First-principles data

reduced-density amorphous InGaZnO4 (ρ = 5.53 g cm⁻³), O atom (bonded to 2 In and 1 Ga; 3.19 Å from the defect) at an O vacancy holding one H (charge +1; as H on metal; the missing O was bonded to 2 In, 1 Ga and 1 Zn; nearest metals Ga at 1.8 Å, In at 2.2 Å, In at 2.6 Å, Zn at 3.6 Å and Zn at 3.7 Å) by LAK on r²SCAN geometries (remark: such values missed their lab check; a learned potential made the glass; includes a lasting rearrangement of the glass) => nuclear quadrupole coupling constant C_Q of ¹⁷O 3.16 MHz